Within DFT (PBEsol), NiPd$_2$PtSi$_4$ (Pm) is found to have a density of electronic states g(E) within roughly 0.2 eV on either side of the Fermi level of 0.273 states/eV per atom. Within DFT (PBE), ordered IrGe$_{0.25}$Si$_{0.75}$ (Pm) is found to have a density of electronic states g(E) within roughly 0.2 eV on either side of the Fermi level of 0.482 states/eV per atom. Within DFT (PBE), Ni$_3$Fe$_3$C$_2$ (C2) is found to have a density of electronic states g(E) within roughly 0.2 eV on either side of the Fermi level of 0.779 states/eV per atom, an electron spin polarization in an energy window around E$_F$ of -29.98 % and a highest spin moment of any atom of 2.014 μB. Mn$_6$O (P$\bar{3}$1m) was studied in DFT (PBEsol), where its density of electronic states g(E) within roughly 0.2 eV on either side of the Fermi level equals 1.147 states/eV per atom. Ti$_3$NbSi$_4$ (Pmmm) was studied in PW91, where its density of electronic states g(E) within roughly 0.2 eV on either side of the Fermi level equals 0.624 states/eV per atom. Within DFT (PBEsol), hcp La (P6$_3$/mmc) (+2.4% strain along the [11$\bar{2}$0] axis, no transverse cell relaxation) is found to have a density of electronic states g(E) within roughly 0.2 eV on either side of the Fermi level of 1.868 states/eV per atom, a mean magnitude of the group velocity on the Fermi surface of 3.492 10⁵ m/s, a strain energy E$_s$ of 2.547 meV/atom and an applied uniaxial stress (σ > 0 for tension) of 1.012 GPa. Within DFT (PBE), CoCsCl$_3$ (P6$_3$/mmc) (pressurized to 1 GPa) (remark: doubtful: the average over energy may be far from the value at the Fermi level itself, and can even change the other way) is found to have a density of electronic states g(E) within roughly 0.2 eV on either side of the Fermi level of 0.750 states/eV per atom. Within WC, InBPAs (P$\bar{4}$m2) (remark: doubtful) is found to have a density of electronic states g(E) within roughly 0.2 eV on either side of the Fermi level of 0.080 states/eV per atom. Within r2SCAN meta-GGA, Ni$_2$LuB$_2$C (I4/mmm) is found to have a density of electronic states g(E) within roughly 0.2 eV on either side of the Fermi level of 0.474 states/eV per atom. NiPtGe$_2$ (Pmc2$_1$) (+1.2% [010] uniaxial strain) was studied in r2SCAN meta-GGA, where its density of electronic states g(E) within roughly 0.2 eV on either side of the Fermi level equals 0.269 states/eV per atom. SnTaBa$_2$O$_6$ (P4/mmm) (under biaxial strain of +2.4% in the (001) plane) was studied in WC, where its density of electronic states g(E) within roughly 0.2 eV on either side of the Fermi level equals 0.097 states/eV per atom. Within r2SCAN meta-GGA, SnTaTiS$_6$ (P3m1) (pressurized to 4 GPa) is found to have a density of electronic states g(E) within roughly 0.2 eV on either side of the Fermi level of 0.244 states/eV per atom. Within revPBE, VPtTe4 (P2/m) is found to have a density of electronic states g(E) within roughly 0.2 eV on either side of the Fermi level of 0.596 states/eV per atom, an electron spin polarization in an energy window around E$_F$ of 49.26 % and a highest spin moment of any atom of 1.603 μB. Within DFT (PBEsol), ordered FeSe$_{0.5}$Te$_{0.5}$ (P$\bar{6}$m2) is found to have a density of electronic states g(E) within roughly 0.2 eV on either side of the Fermi level of 0.989 states/eV per atom and a highest spin moment of any atom of 1.672 μB. In$_4$Ag (C2/m) was studied in WC, where its density of electronic states g(E) within roughly 0.2 eV on either side of the Fermi level equals 0.395 states/eV per atom. Within r2SCAN meta-GGA, InCu3O2 (R-3m) is found to have a density of electronic states g(E) within roughly 0.2 eV on either side of the Fermi level of 0.076 states/eV per atom.